Calculated properties

| compound | symmetry | method | formation energy from the elements [eV atom⁻¹] |
|---|---|---|---|
| thallium titanium oxide (Tl12Ti5O16) | I-43m, No. 217 | DFT-r2SCAN | -1.9 |
| AgBa5Si2O | I4/mcm, No. 140 | r2SCAN+rVV10 | -0.9 |